Simulation summary

With r2SCAN, we obtain for cubic elemental tantalum [Im-3m] (pulled along [111] under a steady isostatic pressure of 4 GPa, otherwise free to deform, stress and strain zeroed after pressurization) (remark: the structure may change to another form before the highest stress) a true tensile stress (at 9.4% tensile strain) of 12.8 GPa, a true tensile stress (at 10% tensile strain) of 12.9 GPa, a true tensile stress (at 12.5% tensile strain) of 15.1 GPa, a true tensile stress (at 15% tensile strain) of 18.0 GPa, a true tensile stress (at 17.5% tensile strain) of 20.7 GPa and a true tensile stress (at 20% tensile strain) of 23.4 GPa.
Calculations on hexagonal aluminium nitride [P63mc] (WZ, uniaxial strain ⊥ (11-20), laterally clamped) with PBEsol yield a true tensile stress (at 18% tensile strain) of 43.3 GPa and a true tensile stress (at 21% tensile strain) of 46.0 GPa.
With RPBE, we obtain for cubic elemental rhodium [Fm-3m] (pulled along [100] under a steady isostatic pressure of 4 GPa, otherwise free to deform, stress and strain zeroed after pressurization) a true tensile stress (at 1% tensile strain) of 3.02 GPa, a true tensile stress (at 2.5% tensile strain) of 7.39 GPa, a true tensile stress (at 5% tensile strain) of 14.1 GPa, a true tensile stress (at 7.5% tensile strain) of 20.0 GPa and a true tensile stress (at 10% tensile strain) of 24.8 GPa.
With PBEsol, we obtain for GaP [F-43m] (in tension along [100], other stresses relaxed) a true tensile stress (at 30% tensile strain) of 25.1 GPa, a true tensile stress (at 32.5% tensile strain) of 25.1 GPa and a true tensile stress (at 35% tensile strain) of 24.1 GPa.